DFT results

formula & functional & d(Ga-F) for the reacting bond of reactant 1 [angstrom] & Mayer bond index for the Ga-F bond that reacts in the first reactant & atomic charge of Ga in the first reactant from Hirshfeld population analysis [e] & d(Al–C) of the reacting bond in the second reactant [angstrom] & Mayer's bond order for the reacting aluminum-carbon bond in the second-listed reactant & Hirshfeld charge of the aluminum atom in the second reactant [e] \\
\hline
exchange reaction Ga(CH$_3$)F$_2$(g) + Al(CH$_3$)$_3$(g) → Ga(CH$_3$)$_2$F(g) + Al(CH$_3$)$_2$F(g) & ωB97X-D3(BJ) & 1.75 & 0.99 & 0.69 & 1.96 & 1.05 & 0.59 \\